{"compound": "monoclinic ZrO2", "space_group": "P21/c", "system": "Au on Zr's site, charge -2, spin 1/2, about C1 symmetry, nucleus: Zr with 7 O at 2.07 to 2.30 Å, 3.05 Å from the atom with the most spin", "method": "DD-PBE0 on HSE06 geometries", "remark": "hardly checked against measurements for such a metal; the isotropic part is numerically unsure by about 3 MHz; the isotropic part lacks core polarization", "isotropic ⁹¹Zr hyperfine coupling a [MHz]": 3.44}
{"compound": "amorphous indium gallium zinc oxide with an atomic ratio of In:Ga:Zn = 1:1:2", "system": "Ga atom (neighbours O at 1.91, 1.92, 1.96 and 1.98 Å; H at 1.66 Å; nearest metal Zn at 2.84 Å; 1.66 Å from the defect) at interstitial H (charge -1; as H on metal; nearest metals Ga at 1.7 Å, Zn at 1.8 Å, Zn at 2.3 Å, Ga at 2.4 Å and Ga at 3.5 Å)", "method": "r2SCAN ΔSCF", "remark": "not checked against measurements; a learned potential made the glass; usually not the lowest form at this charge; without the cell's charged background, about 0.2 eV higher per unit of positive charge", "core-level Ga 2p binding-energy shift (relative to its element's mean in the defect-free film) [eV]": -0.20}
{"compound": "rutile (titanium dioxide)", "system": "Ni_Ti center, net spin 0 μB at charge 0 and 1 μB at charge -1", "method": "HSE06 hybrid DFT", "remark": "the same atoms are lower as another defect; the spin is unsure; a lower electronic state was found; depends on the cell's size; such barriers missed their lab check, and real ones can be far lower", "Marcus capture barrier (electron capture at charge 0) [eV]": 0.88}
{"compound": "β-Si3N4(10-10) slab terminated by 4.5 NH2 and 4.5 NH per square nanometer of surface", "system": "C atom (bonded to 3 H and Al; C-Al 1.96 Å) of intact adsorbed AlMe2Cl, coverage 0.76 per nm²", "method": "HSE06 ΔSCF on r2SCAN+rVV10 geometries", "remark": "not checked against measurements", "core-level C 1s binding-energy shift (relative to C bonded to 3 H and Al in gaseous AlMe2Cl) [eV]": -2.24}
{"compound": "GaN (gallium nitride)", "system": "Ir_Ga center, charge +1, spin 1/2, about Cs symmetry, nucleus: Ga with 4 N at 1.94 to 1.99 Å, 3.25 Å from the atom with the most spin, mean of 2 alike", "method": "r2SCAN on HSE06 geometries", "quadrupole coupling eQVzz/h of ⁶⁹Ga [MHz]": 12.1, "net spin on the atom (in its Voronoi cell) [electrons]": 0.009}
{"compound": "OH⁻ cleavage of Si-O in Si(CH2CH2CF3)(OH)2-OSiH3(aq), a cluster model of a low-κ film or a silane monolayer", "system": "3 further explicit waters, etchant at 1 mol/L, associative path", "method": "LC-ωPBE-D3(BJ)/SMD//B3LYP-D4", "remark": "this method missed its lab check; the change with temperature is unreliable", "log10 of the Eyring rate per bond in s⁻¹ (80 °C, 1 mol/L of etchant)": 3.1}
{"compound": "amorphous La2Hf2O7", "system": "reaction La-O + HF → La-F + H-O of one molecule with one La-O bond, at one 2.28 Å bond picked for a low product, with the attacked La bonded to 7 O, and the leaving O to 3 La at angles of 91° and 147° to the bond", "method": "r2SCAN on r2SCAN+rVV10 geometries", "remark": "the same calculation in r2SCAN+rVV10 missed its lab check on reaction energies; a learned potential made the glass; other bonds change too; the search is unsure in glasses with a metal; the molecule falls apart with no barrier", "reaction energy (from the free gas and the empty glass, negative if favourable) [eV]": -2.08}
{"compound": "hydrogen at an interstitial site near the junction of orthorhombic-phase HfO2(100) and amorphous Al2O3", "system": "0.2 Å into the amorphous Al2O3 from interface 1, bonded to 1 O at charge +1, bonded to 2 Al at charge -1", "method": "TASK", "remark": "one site in one model; its depth differs with its charge; the same calculation in HSE06 missed its lab check", "transition level above valence band of orthorhombic HfO2 (+1/-1) [eV]": 3.40}
{"compound": "amorphous In-Ga-O with In:Ga = 1:2", "system": "O atom (bonded to 2 In and 1 Ga; to 3 In and 1 Ga without the defect; 2.24 Å from the defect) at an O vacancy (charge +2; the missing O was bonded to 1 In and 2 Ga; nearest metals Ga at 2.1 Å, In at 2.1 Å, Ga at 2.2 Å, Ga at 2.6 Å and Ga at 3.4 Å)", "method": "LAK on r2SCAN geometries", "remark": "such values missed their lab check; a learned potential made the glass", "quadrupole coupling C_Q of ¹⁷O [MHz]": 3.59}
{"compound": "amorphous Ga-Zn-O with Ga:Zn = 2:1", "system": "H atom (neighbours Ga at 1.52 Å (which has 3 O); nearest O at 2.58 and 2.83 Å; H at 2.05 Å) at an O vacancy holding two H (charge 0; as two H on metals; the missing O was bonded to 3 Ga; nearest metals Ga at 1.8 Å, Ga at 2.1 Å, Ga at 2.2 Å, Zn at 3.4 Å and Ga at 3.5 Å)", "method": "LAK on r2SCAN geometries", "remark": "such values missed their lab check, which had only other elements; a learned potential made the glass", "quadrupole coupling C_Q of ²H [MHz]": 0.089, "field-gradient asymmetry η": 0.03}
{"compound": "cubic yttrium oxide", "space_group": "Ia-3, no. 206", "system": "Al_Y-N_O complex, charge +2, spin 1/2, on the Y site with 6 O at a mean 2.28 Å, about C1 symmetry, nucleus: N with 1 O at 1.39 Å, 1 Al at 1.92 Å and 1 Y at 2.39 Å, part of the defect and with the most spin", "method": "HSE06 hybrid DFT", "principal ¹⁴N hyperfine value (smallest in size) [MHz]": -7.76, "principal ¹⁴N hyperfine value (middle in size) [MHz]": -9.94, "principal ¹⁴N hyperfine value (largest in size) [MHz]": 108, "core-polarization part of the isotropic ¹⁴N hyperfine coupling [MHz]": -39.0}
{"compound": "amorphous indium gallium zinc oxide with an atomic ratio of In:Ga:Zn = 3:2:1", "system": "In atom (bonded to 4 O and 1 H; to 5 O without the defect; 1.86 Å from the defect) at interstitial H (charge -1; as H on metal; nearest metals Zn at 1.7 Å, In at 1.8 Å, In at 2.6 Å, In at 3.3 Å and Ga at 3.7 Å)", "method": "r2SCAN meta-GGA", "remark": "not checked against measurements; a learned potential made the glass; usually not the lowest form at this charge; without the cell's charged background, about 0.2 eV higher per unit of positive charge; with the core hole its sign may differ", "initial-state In 1s binding-energy shift (relative to its element's mean in the defect-free film) [eV]": 0.11, "initial-state In 1s binding-energy shift (relative to the same atom without the defect) [eV]": 0.14}
{"compound": "aqueous-phase scission of the Si-N linkage of the cluster Si(OH)3-N(SiH3)2 (model for Si3N4) by AcOH", "system": "3 further explicit waters, etchant at 1 mol/L, associative path", "method": "ωB97M-V/SMD//B3LYP-D4", "remark": "this method missed its lab check; ωB97M-V's Si-N barriers are far below those from measured etch rates", "gas-phase electronic part of the Gibbs energy barrier at 25 °C [kJ/mol]": 5.2, "continuum solvation part of the Gibbs energy barrier at 25 °C [kJ/mol]": 12.9, "zero-point part of the Gibbs energy barrier at 25 °C [kJ/mol]": 6.0, "thermal enthalpy part of the Gibbs energy barrier at 25 °C [kJ/mol]": -2.0, "entropic (-TΔS) part of the Gibbs energy barrier at 25 °C [kJ/mol]": 58.4}
{"compound": "SiH3SiH2 on CoSi(100) (Co/Si termination) precovered by 1,4-diisopropyl-1,4-diazabutadiene at 0.6 per nm²", "system": "1.56 nm² cell, iPr-dad: 1,4-diisopropyl-1,4-diazabutadiene", "method": "rev-vdW-DF2", "shortest bond from adsorbate Si to surface Co [Å]": 2.27, "shortest bond from adsorbate Si to surface Si [Å]": 2.78, "shortest bond from adsorbate H to surface Co [Å]": 1.53, "longest Si-H bond length within the adsorbate [Å]": 1.80, "Si-Si bond length within the adsorbate [Å]": 2.41}
{"compound": "fcc Rh Σ5 (001) twist grain boundary containing Al", "system": "substituting for Rh 1.1 Å from the boundary plane, one solute atom per 0.72 nm²", "method": "r2SCAN meta-GGA", "remark": "this method missed its lab check", "segregation energy from a substitutional site in bulk Rh (negative if bound) [eV]": -0.13}
{"compound": "Ni deposition on the (111) face of Ni via thermal ALD half-cycles of Ni(acac)2 and N2H4", "system": "doses: 10 Pa for 2 s then 100 Pa for 10 s, with 5 s purges, acac: acetylacetonate", "method": "a mean-field microkinetic model on optB88-vdW//rev-vdW-DF2 (worse than guessing on published processes)", "remark": "this model missed its lab check; the model has no sink for the precursor's carbon, so any that stays limits growth; saturation is unsure, as dense layers rebuild the surface; no growth of Ni, with solid C favoured; that may be false, as this functional puts deposition too far uphill", "net Ni growth per cycle (100 °C) [atoms/nm²]": 0.00, "net Ni growth per cycle (200 °C) [atoms/nm²]": 0.14}
{"compound": "bare buckled-dimer Si(100)-p(2×2) surface", "system": "band of the umbrella of CH3 bonded to N (4 modes per cell) at the reacting site after the step Hf(NEtMe)4 → Hf(NEtMe)3* + NEtMe*, 1.2 nm² cell", "method": "DFT (PBEsol)", "remark": "not checked against measurements; the product may have lower forms", "infrared intensity (per cell, field normal to the surface) [km/mol]": 1.9}
{"compound": "ZrC (zirconium carbide)", "space_group": "Fm-3m, no. 225", "system": "in tension along [100], other stresses relaxed", "method": "r2SCAN meta-GGA", "strain energy (at 1% tensile strain) [meV/atom]": 1.7, "strain energy (at 2.5% tensile strain) [meV/atom]": 10.0, "strain energy (at 5% tensile strain) [meV/atom]": 36.4, "strain energy (at 7.5% tensile strain) [meV/atom]": 74.9}
{"compound": "o-hafnium oxide", "space_group": "Pca21, no. 29", "system": "Mg_Hf-N_O complex, charge +3, at a 3-fold site of O, C1 symmetry, local vibrational mode: the 2nd highest of 3, an asymmetric O-N-O stretch", "method": "r2SCAN meta-GGA", "remark": "its lab check passed, but had no case like this", "harmonic wavenumber [cm-1]": 1243, "harmonic wavenumber (¹⁵N in place of ¹⁴N at the defect's N) [cm-1]": 1217}
{"compound": "gas-phase silylation Ir(acac)(CO)2 + Si2Cl6 → Ir(SiCl3)(CO)2 + SiCl3OC(CH3)(CHC(CH3)(O))", "system": "acac: acetylacetonate", "method": "ωB97X-D3(BJ)", "Ir-O distance (reacting bond in the first reactant) [Å]": 2.04, "Ir-O Mayer bond order (reacting bond in the first reactant)": 0.94, "Hirshfeld charge on the Ir in the first reactant [e]": 0.09, "Si-Si distance (reacting bond in the second reactant) [Å]": 2.31, "Si-Si Mayer bond order (reacting bond in the second reactant)": 0.90, "Hirshfeld charge on the Si at the reaction site in the second reactant [e]": 0.24}
{"compound": "amorphous Ga-Zn-O with Ga:Zn = 1:1", "system": "O atom (bonded to 2 Ga and 2 Zn; 3.76 Å from the defect) at interstitial H (charge +1; as a hydroxyl; nearest metals Zn at 2.2 Å, Ga at 2.3 Å, Zn at 2.4 Å, Zn at 2.6 Å and Ga at 2.6 Å)", "method": "HSE06 on r2SCAN geometries", "remark": "such values missed their lab check; a learned potential made the glass", "quadrupole coupling C_Q of ¹⁷O [MHz]": 2.57}
{"compound": "reaction Al(CH3CH(CH2)CH3)(N(CH3)2)* → Al(CH3CH(CH2)CH3)* + N(CH3)2* on Al-terminated D023-ZrAl3(110)", "method": "harmonic transition-state theory on optB88-vdW//rev-vdW-DF2", "remark": "the same calculation in rev-vdW-DF2 missed its lab check on barriers", "log10 of the forward rate constant in s⁻¹ (200 °C)": 5.8, "log10 of the forward rate constant in s⁻¹ (300 °C)": 7.2, "log10 of the forward rate constant in s⁻¹ (400 °C)": 8.1, "log10 of the backward rate constant in s⁻¹ (300 °C, per site at unit coverages)": 7.0}
{"compound": "polar Pca2₁ phase of Hf0.25Zr0.75O2 with 12.5 cat.% Sc and compensating vacancies on 3.12% of O sites", "system": "stress-free, one quasi-random Zr21Hf7Sc4O62 cell, single domain, axis 1 the long one and 3 along the polarization as counted from fluorite", "method": "HSE06 hybrid DFT", "remark": "not checked against measurements; the polar phase is strongly distorted", "elastic constant C44 [GPa]": 70, "elastic constant C55 [GPa]": 50, "elastic constant C66 [GPa]": 87}
{"compound": "dissociation of SiCl3F* into SiCl2F* and Cl* on the Si-terminated HfSi(210) surface (lattice parameters b < c < a)", "method": "RPBE//rev-vdW-DF2", "remark": "not checked against measurements", "reaction energy (each species adsorbed separately) [eV]": -1.78}